First-principles data

r²SCAN gives a neutral As vacancy (site 6 of 6) in In6GaPAs6 [Imm2] (28-atom cell) a mean radial shift ⟨Δr⟩ of the defect's first neighbours (negative if inward) of -0.179 Å and a largest host-atom relaxation distance of 0.974 Å.
r²SCAN gives Ag1 Al2 Li1 Se8 Sn2 [Imm2, orthorhombic] an average bond length from Li to its 4 closest atoms of 2.539 Å.
N12 predicts that the In_Sn defect in Au1 Cu5 Sn6 [R-3, rhombohedral] (1-in-12 replacement) (remark: doubtful: it includes the strain energy of another functional's geometry) has a substitutional energy of 0.19 eV.
HSE predicts that the neutral V_Cd defect in Cd1 Te4 Zn3 [P-4m2, tetragonal] (supercell of 32 atoms) (remark: doubtful: the k-mesh, or the interpolation on it, may be too coarse) has a calculated widest band gap in the vicinity of the Fermi level of 1.853 eV.
MACE-MPA-0 (machine-learned potential) gives the Pd_Ir defect (next to 12 Ir) in Co1 Ir3 [P-6m2, hexagonal] (1-in-27 replacement) a substitutional energy of 0.45 eV.
GGA-PBEsol gives a (010)-oriented surface of As2 In5 Sb3 [Cm, monoclinic] (t_film = 4.5 Å) an electron affinity of 3.74 eV.
TASK gives the Sb_Ni defect in wolframite-type NiMoO₄ [P2/c, monoclinic] (1-in-4 replacement) a net spin magnetization integrated over the cell of 4.999 Bohr magnetons and a highest spin moment of any atom of 1.620 Bohr magnetons.
rVV10 gives the N_S defect (site 1 of 3) in S3 Sb2 Sc2 Se3 [R3m, rhombohedral] (1-in-12 replacement) (remark: doubtful) a substitutional energy of 2.50 eV.
HSE predicts that N2 O1 Sn1 Ti4 [Amm2, orthorhombic] has a calculated VBM–CBM gap of 0.00 eV.
rev-vdW-DF2 predicts that the neutral Ta_W defect in Ta2 V3 W1 [R-3m, rhombohedral] (24 atoms per supercell, pure elements as reference) (remark: doubtful: it includes the strain energy of another functional's geometry) has an E_form of 0.62 eV.
rev-vdW-DF2 predicts that a (100)-oriented surface of Mg1 Mo2 Si2 [P4/mbm, tetragonal] (t_film = 13.2 Å) has a work function φ of 4.25 eV.
SOGGA gives Cu5 Rh4 [I4/mmm, tetragonal] a reflectance (589 nm) of 70.05 %, a n at 589 nm of 2.714, a 589 nm extinction coefficient of 4.738, a n at 193 nm of 1.058 and a 193 nm extinction coefficient of 1.819.